Computed values

Q: What does HSE06 on r2SCAN geometries give for an O vacancy holding one H (charge 0; as H on metal; the missing O was bonded to 2 Ga and 1 Zn; nearest metals Ga at 1.9 Å, Zn at 2.5 Å, Ga at 2.9 Å, Ga at 3.0 Å and In at 3.6 Å) in a-InGaZnO4 (remark: not checked against measurements; a learned potential made the glass; this form is never the stable one in HSE06)?
A: The rms EPR linewidth ΔB_rms (whole pattern, In, Ga and H hyperfine structure) is 88.3 mT, the standard deviation σ of the entire In, Ga and H hyperfine pattern in ESR after removing the nucleus with the largest contribution is 4.9 mT and the spin participation ratio (as a fraction of a cell of about 170 atoms) is 0.031.

Task: estimate the HSE06 on r2SCAN geometries result for an O vacancy (charge +1; the missing O was bonded to 2 Ga and 1 Zn; nearest metals Ga at 1.7 Å, Ga at 2.2 Å, Ga at 3.1 Å, Zn at 3.3 Å and Zn at 3.4 Å) in amorphous oxide with a metal composition of In:Ga:Zn = 1:1:2 (remark: not checked against measurements; a learned potential made the glass; this form is never the stable one in HSE06).
Answer: rms EPR linewidth ΔB_rms (whole pattern, In, Ga and H hyperfine structure) 68.9 mT, standard deviation σ of the entire In, Ga and H hyperfine pattern in ESR after removing the nucleus with the largest contribution 31.7 mT and spin participation ratio (as a fraction of a cell of about 160 atoms) 0.044

Task: estimate the DFT (r2SCAN) result for an O vacancy (charge +1; the missing O was bonded to 3 Ga; nearest metals Ga at 1.7 Å, Ga at 1.9 Å, Ga at 2.0 Å, Ga at 3.1 Å and Ga at 3.4 Å) in amorphous Ga2O3 (remark: not checked against measurements; a learned potential made the glass; this form is never the stable one in HSE06).
Answer: rms EPR linewidth ΔB_rms (whole pattern, In, Ga and H hyperfine structure) 81.0 mT, standard deviation σ of the entire In, Ga and H hyperfine pattern in ESR after removing the nucleus with the largest contribution 13.9 mT and spin participation ratio (as a fraction of a cell of about 180 atoms) 0.040

Task: estimate the DFT (r2SCAN) result for an O vacancy (charge +1; the missing O was bonded to 3 In and 1 Ga; nearest metals Ga at 1.9 Å, In at 2.1 Å, In at 2.4 Å, In at 2.5 Å and In at 3.7 Å) in a-In-Ga-O (cation ratio In:Ga = 3:1) (remark: not checked against measurements; a learned potential made the glass; this form is never the stable one in HSE06).
Answer: rms EPR linewidth ΔB_rms (whole pattern, In, Ga and H hyperfine structure) 61.4 mT, standard deviation σ of the entire In, Ga and H hyperfine pattern in ESR after removing the nucleus with the largest contribution 43.7 mT and spin participation ratio (as a fraction of a cell of about 180 atoms) 0.059